DFT results

ordered Cs0.5Rb0.5GaS2 [C2] by PBE -> mixing energy relative to CsGaS2 and RbGaS2 in the C2/c structure 3.685 meV atom⁻¹
CsRb3Ga4S8 [C2] by WC (remark: doubtful: it includes the strain energy of another functional's geometry) -> mixing energy relative to CsGaS2 and RbGaS2 in the C2/c structure 1.633 meV atom⁻¹